First-principles data

We ran DFT-r2SCAN on the 193Ir Mössbauer spectrum of ZrTiIr [Pnma] and found that its quadrupole splitting (Ir) is 3.28 mm/s, its field gradient Vzz (Ir) is 21.2 ×10²¹ V/m² and its field gradient's asymmetry (Ir) is 0.09.
We ran DFT-r2SCAN on BaCa2Cu [No. 123] and found that its magnetic moment is 0.0 μB per atom.
We ran r2SCAN+SOC on electrons in Sn5TeS4 [C2/m] (remark: The undoped crystal's own electrons and holes change the coefficient by 10 μV/K or more up to 10¹⁹ per cm³ at 300 K, up to 10²⁰ at 600 K and up to 10²⁰ at 900 K, and the second set's often at heavier doping and lower temperature too. Those values, of which some even have their sign reversed, hang on the gap, and on giving electrons and holes the same relaxation time. r2SCAN can close a real gap. HSE06 gives these bands no gap) and found that its Seebeck coefficient at 300 K (doping 1e+21 per cm³) is -37 μV/K.
When CB electrons in La5B4N9 [No. 57] is calculated with r2SCAN+SOC, the Seebeck coefficient at 300 K (doping 1e+21 per cm³) is -59 μV/K.
When cubic Cu3TaSe4(110) deposited on rhombohedral LaAlO3(10-14) is calculated with r2SCAN+rVV10, the work of separation is 0.77 J/m² and the interface dipole is 1.67 eV.
When the 193Ir Mössbauer spectrum of Ti8IrSi2 [C2/m] is calculated with DFT-r2SCAN, the quadrupole splitting (Ir) is 2.57 mm/s, the field gradient Vzz (Ir) is 15.2 ×10²¹ V/m² and the field gradient's asymmetry (Ir) is 0.77.
We ran r2SCAN+rVV10 on the 197Au Mössbauer spectrum of C14H13AuClN3 [P-1] and found that its quadrupole splitting (Au) is -6.90 mm/s, its field gradient Vzz (Au) is -65.0 ×10²¹ V/m² and its field gradient's asymmetry (Au) is 0.08.
When amorphous Se0.7In0.17Sb0.13 is calculated with DFT-r2SCAN, the static dielectric constant is 17.266.
When recoil-free γ-ray resonance absorption by gold-197 in AuSnSe [No. 62] is calculated with r2SCAN+rVV10, the quadrupole splitting (Au) is 1.65 mm/s, the field gradient Vzz (Au) is 15.4 ×10²¹ V/m² and the field gradient's asymmetry (Au) is 0.24.
We ran DFT-r2SCAN on a-Nb2Si2O9 on a 4H-SiC substrate (remark: a learned potential made the glass) and found that its insulator density is 3.014 g/cm³ and its insulator's optical permittivity is 2.962.
When CdSnAsP [R3m] is calculated with r2SCAN+rVV10, the rms displacement along one axis at 298 K (Cd) is 0.140 Å, the rms displacement along one axis at 298 K (Sn) is 0.112 Å, the rms displacement along one axis at 298 K (As) is 0.109 Å and the rms displacement along one axis at 298 K (P) is 0.126 Å.
When Ba2PdIrO6 [No. 87] is calculated with DFT-r2SCAN, the field gradient Vzz (Ir) is -19.2 ×10²¹ V/m² and the field gradient's asymmetry (Ir) is 0.01.
We ran r2SCAN with HSE06 band edges on a lanthanum substitutional on barium in 6H-BaTiO3 (Wyckoff position 2b at (0, 0, 0.25)) (remark: further charges may be stable; The perfect crystal gains by a distortion that a defect or a carrier set off in another calculation, so it is probably unstable at 0 K, and these numbers are for the undistorted form) and found that its transition level above valence band (+1/0) is 3.31 eV.
When 2H-LiNbS2 [P63/mmc] is calculated with r2SCAN shifted to the HSE06 gap, the direct absorption at 589 nm is 18 per μm.
When a niobium substitutional on zirconium in Zr(PO4)F [No. 15] is calculated with r2SCAN with HSE06 band edges, the zero phonon line (hole capture at charge 0) is 3.75 eV, the relaxation energy (hole capture at charge 0) is 1.15 eV, the mean phonon energy (hole capture at charge 0) is 99 meV, the lower bound on the Huang Rhys factor (hole capture at charge 0) is 11.6, the classical barrier to nonradiative capture (hole capture at charge 0) is 1.47 eV and the emission peak if radiative (hole capture at charge 0) is 2.60 eV.
When Ca2CrMoO6 [No. 14] is calculated with r2SCAN+U, the hole mass (along b) is 1.8 m_e and the hole mass (along a) is 4.8 m_e.